formula, space group, system, theory, remark, result
"near-interface Si dangling-bond defect (two Ge neighbors, one Si neighbor) in HfO2/SiO2/strained Si0.75Ge0.25(001) (lattice-matched in plane to Si)", -, "0.6 Å into the Si0.75Ge0.25 from interface 4, the lower (001) face of Si0.75Ge0.25 against SiO2, total charge 0, reaction: Si-F → bare Si + F in a nearby bond", r2SCAN + transition-state theory with a kT/h prefactor, "one path at one site in one model; more than one step, with one saddle converged; not checked against measurements", log₁₀(k_f / s⁻¹) at 125 °C -17.2; log₁₀(k_f / s⁻¹) at 400 °C -4.7; decimal log of the backward reaction rate in 1/s at 125 °C 4.7; decimal log of the backward reaction rate in 1/s at 400 °C 8.3
β-PbF2(111), -, "reaction Pb* + 2 F* + 2 H2(g) → Pb vacancy + PbH2(g) + 2 HF(g) at a top Pb atom (originally bonded to 7 F), 1.35 nm² cell", ωB97M-V//r2SCAN+rVV10, r2SCAN+rVV10 missed its lab check on which materials etch; may include a rearrangement of the surface; the vacancy's form may be peculiar to r2SCAN+rVV10, "overall reaction energy, normalized per atom removed 4.80 eV"
"Gd-doped, O-deficient tetragonal Hf0.5Zr0.5O2 (P42/nmc) with Gd on 12.5% of cation sites and compensating vacancies on 3.12% of O sites", -, "in-plane lattice fixed to the polar phase's (001) plane at -2% biaxial strain, most stable orientation of this phase, one Hf14Zr14Gd4O62 special quasirandom structure", HSE06 on r2SCAN+rVV10 geometries, "the same calculation in r2SCAN+rVV10 missed its lab check; the tetragonal cell is distorted, and is tetragonal only on average; nearer to cubic than to tetragonal", energy relative to the polar orthorhombic Pca2_1 film -31.9 meV per formula unit
"vacancy-compensated Mg-doped Hf0.5Zr0.5O2 (monoclinic, P21/c) with 6.25% Mg on cation sites and 3.12% vacancies on O sites", -, "in-plane lattice fixed to the polar phase's (111) plane at 0% biaxial strain, most stable orientation of this phase, one Hf15Zr15Mg2O62 special quasirandom structure", r2SCAN+rVV10, not checked against measurements; the monoclinic phase is strongly distorted, energy relative to the polar orthorhombic Pca2_1 film 36.6 meV per formula unit
am-In2O3, -, "O atom (bonded to 3 In at 2.06 to 2.10 Å), no defects, quench #5", LAK on r2SCAN geometries, such values missed their lab check; a learned potential made the glass, electric quadrupole coupling constant C_Q of the O-17 nucleus 4.76 MHz
hydroxylated anatase TiO2(001) surface (4.7 terminal OH/nm²), -, "surface O atom (bonded to 2 Ti; 1.5 Å below the adsorbate-free surface's top heavy atom) beside intact adsorbed TiCl4, surface concentration Γ = 0.78 nm⁻²", PBEsol ΔSCF on r2SCAN+rVV10 geometries, "its lab check passed, but had no case like this; the real surface's full reconstruction is left out; a bond of the surface opens", "O 1s BE (vs. E_vac of the adsorbate-free surface, one-point calibration to experiment) 535.43 eV; O 1s core-level shift with respect to the substrate line -0.26 eV"
monoclinic HfO2, -, "complex of Ta at the Hf position and Y at the Hf position, charge -1, spin 1/2, about C1 symmetry, nucleus: O with 1 Hf at 2.00 Å, 1 Ta at 2.02 Å and 1 Y at 2.28 Å, 2.02 Å from the atom with the most spin", r2SCAN on HSE06 geometries, -, C_Q(¹⁷O) -1.78 MHz; local spin population from Voronoi analysis 0.038 electrons
additional rhodium atom in the amorphous Zn2SiO4 matrix, -, "defect charge 0, energetically preferred site of each cell, arithmetic mean over cells", DD-PBE0 on r2SCAN geometries, not checked against measurements; a learned potential made the glass; the glass settled further in some cells, solution energy relative to a free rhodium atom -1.95 eV
4H-SiC, P63mc, "Mg on Si's site next to interstitial O, 4H polytype, charge +1, spin 1/2, on the quasi-cubic site of Si, about C1 symmetry", PBEsol on HSE06 geometries, -, integrated spin density summed over all C sites 0.88 electrons; integrated spin density summed over all Mg sites 0.05 electrons; integrated spin density summed over all O sites 0.00 electrons; integrated spin density summed over all Si sites 0.07 electrons
amorphous In-Ga-Zn oxide (In:Ga:Zn = 4:2:3), -, "O atom (neighbours Zn at 1.95 Å (which has 4 O), Zn at 2.04 Å (4 O), In at 2.13 Å (6 O), In at 2.32 Å (6 O)), defect-free, quenched sample 5, 1 eV broadening, energy scale calibrated to ZnO's measured peak", LAK with a full core hole on r2SCAN geometries, such values missed their lab check; a learned potential made the glass, "oxygen K-edge XAS onset (0.25 Mb cross-section threshold) 531.84 eV; E_centroid (O K-edge XAS, 528–548 eV) 538.32 eV; E_peak (O K-edge XAS, peak 1 of 2) 533.4 eV; energy of the 2nd of 2 peaks in the O K-edge XANES 539.0 eV"
MgO, Fm-3m, "Pd on Mg's site, charge -1, spin 1/2, about D4h symmetry, nucleus: Mg with 6 O at 2.09 to 2.13 Å, 2.95 Å from the atom with the most spin, mean of 4 alike", PBEsol on HSE06 geometries, -, C_Q(²⁵Mg) -1.38 MHz; local spin population from Voronoi analysis -0.002 electrons
amorphous Ti60Si15N25, -, "melt-quenched, atoms at rest", LDA + Kubo-Greenwood on PBEsol geometries, the same calculation in r2SCAN missed its lab check on glasses; quenched so fast that a real film may be bonded otherwise; a learned potential made the glass, zero-temperature resistivity 211 uOhm cm
In-Ga-O in the amorphous phase (In:Ga at. ratio 1:2), -, "Ga atom (bonded to 5 O at 1.86 to 2.12 Å), no defects, quench #4", LAK on r2SCAN geometries, such values missed their lab check; a learned potential made the glass, ⁷¹Ga quadrupole coupling constant (C_Q) -24.2 MHz
Mo, Im-3m, "Mo_i at the ⟨100⟩ edge dislocation, ⟨100⟩(011) slip system, dislocation line along ⟨011⟩, one defect every 8.9 Å along the dislocation", PBEsol, -, distance of the lowest-energy site from the dislocation core centre 1.3 Å; excess Voronoi cell volume at its preferred segregation site in the solute-free core 10.8 %
"Ge(110), with one H on each top Ge atom, after adsorbing 4.4 H per nm²", -, "reaction H(g) → H(surface), 1.36 nm² cell", RPBE//r2SCAN+rVV10, "r2SCAN+rVV10 missed its lab check on metals; a rebuilt layer, which a real surface needn't reach", mean differential reaction energy over the range from zero to this coverage -2.06 eV
TiC, Fm-3m, "dissolved Cd, rich limits set by the pure elements or spontaneous vacancies, ignoring other compounds", RPBE on r2SCAN geometries, not checked against measurements, "activation energy for interstitial diffusion at equilibrium under Ti-rich conditions, referenced to the most stable site 7.51 eV; activation energy for interstitial diffusion at equilibrium under C-rich conditions, referenced to the most stable site 7.01 eV"
wurtzite GaN, P63mc, "Cd on Ga's site next to interstitial F, charge -1, spin 1/2, about C1 symmetry, nucleus: Ga with 4 N at 1.96 to 2.02 Å and 1 F at 1.99 Å, 2.02 Å from the atom with the most spin", HSE06, -, e²qQ/h for ⁶⁹Ga 18.1 MHz; quadrupolar asymmetry parameter η_Q 0.42; local spin population from Voronoi analysis -0.005 electrons; net s-electron spin within the atom's projector augmented-wave sphere -0.004 electrons; p-orbital spin population in the atom's PAW sphere -0.008 electrons; d contribution to the site's PAW-sphere spin magnetisation 0.003 electrons
"Al(CH3)3/F-covered γ-TiAl(110) (Al-terminated, 17.5 F/nm²)", -, surface cell area 1.37 nm², r2SCAN+rVV10//rev-vdW-DF2, the same calculation in rev-vdW-DF2 missed its lab check on clean surfaces; the surface itself rearranges; an adsorbed state may be short-lived; the layer has a lower arrangement that the search missed; the search may have missed a lower arrangement of the layer; may include a further rebuilding of the surface; the slab's lower magnetic state isn't used, "adsorption energy, with more negative values meaning stronger binding -0.90 eV"
near-interface V_Ga for SiO2 on polar-face Al0.25Ga0.75N, -, "depth 3.9 Å in Al0.25Ga0.75N, interface 2 = N-polar (000-1) Al0.25Ga0.75N meeting SiO2, 4 N nearest neighbours", TASK, one site in one model; a metastable level in HSE06; the defect moves or rebonds away from this site; a broken-symmetry spin state; the same calculation in HSE06 missed its lab check, "ε(+2/+1) − E_VBM, Al0.25Ga0.75N 0.96 eV"
"α-cristobalite SiO2(101) with OSi(CH3)3 and OH surface densities of 2.4 and 2.4 nm⁻², respectively", -, "band of the Si-O stretch of OH bonded to Si (mixed with the motion of the slab's own bonds; one mode per cell) at the reacting site before the step O-H* + SiMe3(NMe2) → O-SiMe3* + HNMe2, cell area 1.6 nm²", PBEsol, not checked against measurements; one of several forms of this termination, per-cell infrared absorption intensity for light polarized normal to the surface 16 km/mol
Ge4 S3 Se1, P-1, "Cu at an interstitial site, alloy with an ordered atomic arrangement", HSE06, -, "d_min(Cu–S), q = +1 2.31 Å; d_min(Cu–S), q = -1 2.30 Å"
am-Ga2O3, -, "O atom (bonded to 3 Ga; 2.49 Å from the defect) at an O vacancy with one H 2.3 Å away (charge -1; as H on metal; the missing O was bonded to 3 Ga; the metals nearest to the vacant site are Ga at 1.0 Å, Ga at 1.7 Å, Ga at 3.0 Å, Ga at 3.5 Å and Ga at 3.6 Å)", HSE06 on r2SCAN geometries, such values missed their lab check; a learned potential made the glass; metals trap two of the electrons; includes a lasting rearrangement of the glass, electric quadrupole coupling constant C_Q of the O-17 nucleus 6.42 MHz
cubic SrTiO3, Pm-3m, vanadium at the Sr position, r²SCAN, -, "d_min(V–O), q = 0 2.02 Å; V dopant offset from the lattice site at q = 0 0.96 Å"
porous organosilicate glass (SiCOH) with a CH3:Si ratio of 2:3 (Si27C18O45H54 model), -, "reaction Si-CH3 + H2S → Si-SH + CH4 of one molecule with one Si-CH3 bond, a single typical 1.84 Å bond between the attacked Si (bound to 3 O, 1 C) and the leaving C (bound to 3 H, 1 Si, angles to the bond 110°, 111°, 111°)", r2SCAN+rVV10, this method missed its lab check on reaction energies; the glass is a bond-switching model, "reaction free energy (25 °C, 1 bar of each gas, by-product in the gas phase) -0.53 eV; reaction free energy (400 °C, 1 bar of each gas, by-product in the gas phase) -0.48 eV; reaction free energy (900 °C, 1 bar of each gas, by-product in the gas phase) -0.40 eV"
Ga-Zn-O in the amorphous phase (Ga:Zn at. ratio 2:1), -, "24 Zn atoms, no defects, quench #8", r²SCAN, not checked against measurements; a learned potential made the glass, mean initial-state ΔE_B(Zn 1s) for the 3 sites with Zn–O coordination number 3 (zero at the mean of all Zn sites) 0.71 eV; mean initial-state ΔE_B(Zn 1s) for the 20 sites with Zn–O coordination number 4 (zero at the mean of all Zn sites) -0.12 eV
single In adatom on a freestanding 1T-PtS2 monolayer, -, -, r2SCAN+rVV10, such values missed their lab check, trap level E_t − E_v (+1/0) 1.45 eV; trap depth E_c − E_t (+1/0) 0.61 eV; CTL (+1/0) w.r.t. vacuum -5.23 eV
zinc-blende GaP, -, "complex of Zn at the Ga position and Zn at the Ga position, charge -1, spin 1/2, about C2v symmetry, nucleus: P with 4 Ga at 2.36 to 2.38 Å, 7.7 Å from the atom with the most spin, mean of 2 alike", HSE06, probably depends on the cell's size; the isotropic part lacks core polarization, ³¹P HFC A_xx (principal value of smallest magnitude) -1.44 MHz; ³¹P principal hyperfine coupling constant (intermediate in magnitude) -1.85 MHz; largest-magnitude eigenvalue of A(³¹P) 32.7 MHz
the reaction SiFN(CH3)2* → SiN(CH3)2* + F* on Si/Ti-terminated Ti5Si3(0001), -, -, RPBE//rev-vdW-DF2, not checked against measurements; the program warned about an electronic state, reaction energy for separately adsorbed reactants and products -0.54 eV
gaseous GaF2I, -, name: difluoroiodogallium, binary-encounter-Bethe (BEB) theory on Hartree-Fock orbitals with an ωB97M-V threshold, this method missed its lab check, maximum total electron ionization cross section σ_max 8.62 Å²
Si-C bond cleavage of the Si(OH)3-CH2F cluster by F⁻ in aqueous solution (pristine or plasma-exposed low-k film model), -, "1 M etchant, 3 more waters treated explicitly, associative channel", LC-ωPBE-D3(BJ)/SMD//B3LYP-D4, this method missed its lab check; the change with temperature is unreliable, "log10 k (Eyring, per bond, k in s⁻¹, 80 °C, 1 M etchant) -10.8"
amorphous In-Ga-Zn oxide (In:Ga:Zn = 3:1:1), -, "O atom (neighbours In at 2.01 Å (which has 5 O), In at 2.05 Å (5 O), In at 2.09 Å (5 O); 2.54 Å from the defect) at an O vacancy with one H 2.9 Å away (charge -1; as H on metal; the missing O was bonded to 2 In, 1 Ga and 1 Zn; the metals nearest to the vacant site are In at 1.4 Å, Ga at 1.7 Å, In at 2.5 Å, Zn at 2.5 Å and In at 3.6 Å)", LAK on r2SCAN geometries, "such values missed their lab check; a learned potential made the glass; metals trap two of the electrons, and in HSE06 such forms are almost never as stable as charge +1", electric quadrupole coupling constant C_Q of the O-17 nucleus 4.33 MHz; η_Q 0.59
protolytic elimination of HF from SiCl3F + HCl to form SiCl4 in the gas phase, -, -, ωB97M-V//ωB97X-D3(BJ), -, quantum tunnelling correction factor at 100 °C from the Eckart model for the highest transition state 1.5; quantum tunnelling correction factor at 200 °C from the Eckart model for the highest transition state 1.3; quantum tunnelling correction factor at 300 °C from the Eckart model for the highest transition state 1.2; quantum tunnelling correction factor at 400 °C from the Eckart model for the highest transition state 1.1